Compound	Space group	System	Theory	Remark	r_min(B–O), charge state q = +5 [angstrom]	B dopant offset from the lattice site at q = +5 [angstrom]	B dopant offset from the lattice site at q = +3 [angstrom]
wurtzite ZnO	P63mc	B on O's site	hybrid DFT (HSE06)	this charge state isn't settled	1.39	3.07	3.11